DFT results

With r2SCAN+U shifted to the HSE06 gap, we obtain for Sr₃LaCo₂Ta₂O₁₂ (Pm, #6) a refractive index in the long-wavelength limit of 2.14, an ε_inf of 4.59, a n at 589 nm of 2.26, a long-wavelength Δn of 0.125, a birefringence (λ = 589 nm) of 0.247 and a photon energy at which the direct absorption coefficient reaches 1 μm⁻¹ of 2.38 eV. Calculations on NaLiTeS₃ (P2₁/m, #11) with r2SCAN shifted to the HSE06 gap yield a refractive index in the long-wavelength limit of 2.92, an ε_inf of 8.56, a n at 589 nm of 3.54, a long-wavelength Δn of 0.440, a birefringence (λ = 589 nm) of 0.985 and a photon energy at which the direct absorption coefficient reaches 1 μm⁻¹ of 1.83 eV. Calculations on Cs₂U₃RuO₁₂ (R3̄m, #166) with r2SCAN shifted to the HSE06 gap yield a refractive index in the long-wavelength limit of 2.17, an ε_inf of 4.71, a n at 589 nm of 2.34, a long-wavelength Δn of 0.111, a birefringence (λ = 589 nm) of 0.157 and a photon energy at which the direct absorption coefficient reaches 1 μm⁻¹ of 2.10 eV. With r2SCAN shifted to the HSE06 gap, we obtain for Ba₆Lu₂W₃O₁₈ (R3̄m, #166) a refractive index in the long-wavelength limit of 2.09, an ε_inf of 4.39, a n at 589 nm of 2.15, a long-wavelength Δn of 0.045, a birefringence (λ = 589 nm) of 0.048 and an Abbe no. of 28.